Simulation summary

Crystal & Symmetry & System & Functional & Result \\
\hline
Mg₅Rh₆Bi & C2/m & neutral Mg antisite on the Rh site (8-fold site), 36-atom supercell & r2SCAN+D3(BJ) & density of states N(E) averaged over approximately EF ± 0.4 eV 0.264 states/eV per atom \\
ordered Sn₁.₅Si₂.₅Ge₃C & P1 & neutral Si vacancy (site 1 of 5), 32-atom cell, chemical potentials of the pure elements & PBEsol & defect formation energy 0.75 eV \\